* hexagonal SnPbSeTe (P6₃mc): MACE-MPA-0 (machine-learned potential) (remark: doubtful: it includes the strain energy of another functional's geometry) ΔEf -0.3 eV/atom
* orthorhombic Ga₃PSb₂ (Pmm2): LDA (remark: doubtful: it includes the strain energy of another functional's geometry) ΔEf -0.2 eV/atom
* trigonal VNbP₂ (P3̄m1): HSE06 ΔEf -1.0 eV/atom
* tetragonal LaHf₂Ga₂ (I4/mmm): PBEsol ΔEf -0.4 eV/atom
* monoclinic Ca₂MgSe₃ (Cc): vdW-DF-cx ΔEf -1.7 eV/atom
* cubic Ba₃MgO₄ (Pm3̄m): HSE06 ΔEf -2.2 eV/atom
* CaAsH (P21/m): PBEsol ΔEf -0.7 eV/atom
* tetragonal GdY₅Ag₄Al₂ (I4/mmm): HSE06 ΔEf -0.4 eV/atom